DFT results

compound & symmetry & system & method & remark & result \\
\hline
YAsTe & Pnma, orthorhombic & (001)-oriented surface, Y termination above Te & r2SCAN+rVV10 & - & outward displacement of the outermost Y atoms relative to the slab centre -0.39 Å \\
Ga$_5$Co$_4$Mn & P4/mmm, tetragonal & (100)-oriented surface, a half layer of Ga termination above MnCo$_4$ & r²SCAN & - & sphere-integrated magnetisation of the outermost manganese atoms 3.66 μ_B \\
chalcopyrite silver indium sulfide & I-42d, tetragonal & Fe-for-In substitution & DD-RSH-CAM & - & acceptor ionization energy (0/-1) 1.29 eV; E$_{CBM}$ - E(0/-1) 0.77 eV \\
defect chalcopyrite zinc gallium selenide & - & Se-on-Zn antisite defect & r2SCAN with HSE06 band edges & - & FWHM at room temperature of the luminescence from hole capture by a centre of charge -1 0.48 eV \\
MoAl$_2$O$_6$ & P4$_2$/mnm, tetragonal & Sm-for-Mo substitution, under the most favorable growth conditions for the defect & r2SCAN with HSE06 band edges & further charges may be stable & formation energy with the Fermi level at midgap 7.86 eV \\
cesium 5-azidotetrazolate & P2$_1$2$_1$2$_1$, orthorhombic & (110)-oriented surface, N termination above N (out of CsN), 2 N (out of CN$_4$), 2 N (out of 3 N), C, CsN, N (out of 3 N), CN$_2$ (out of CN$_4$), Cs (out of CsN), N and N & r²SCAN & - & surface energy per unit area 0.11 J m-2 \\
PtAg$_2$Br$_8$ & C2/m, monoclinic & - & HSE06 & - & calculated band gap of the monolayer 1.94 eV \\
Sn$_6$Mn$_6$Sc & P6/mmm, hexagonal & (10-11)-oriented surface, 2 Sn termination above 3 Mn & r²SCAN & - & sphere-integrated magnetisation of the outermost manganese atoms 3.97 μ_B \\